Computed values

| Crystal | Symmetry | Functional | Result |
|---|---|---|---|
| Y3MgPt4Sb4 | P-43m | LDA | density of states within about 0.4 eV of the Fermi level 0.287 states/eV per atom; energy of mixing from MgPtSb and YPtSb in the F-43m structure 25.98 meV/atom |
| Hf2Ta3WC6 | P-3m1 | HSE06 | density of states within about 0.4 eV of the Fermi level 0.248 states/eV per atom |
| B1 Ga3 In2 Sb6 | Pmm2 | GGA-PBEsol | density of states within about 0.4 eV of the Fermi level 0.101 states/eV per atom |
| Ag1 Cu1 S1 | C2/m | LDA | density of states within about 0.4 eV of the Fermi level 0.192 states/eV per atom |
| dicalcium cuprate | Immm | PBEsol+SOC | density of states within about 0.4 eV of the Fermi level 0.138 states/eV per atom |
| TiIr | Cmmm | GGA-PBEsol | density of states within about 0.4 eV of the Fermi level 0.768 states/eV per atom; shear modulus (Hill average) 81.71 GPa; Young's modulus (Hill average) 220.7 GPa; Drude plasma energy (mean over directions) 4.669 eV; resistivity times mean free path, ρλ (mean over directions) 9.755 10⁻¹⁶ Ω m²; Poisson's ratio (Hill average) 0.351 |
| HfTaNbC2 | C2 | LDA | density of states within about 0.4 eV of the Fermi level 0.325 states/eV per atom |
| Sc2 Se1 Si1 | C2/m | r²SCAN | density of states within about 0.4 eV of the Fermi level 0.234 states/eV per atom; highest zone-centre vibration of the computed cell 350.4 cm⁻¹ |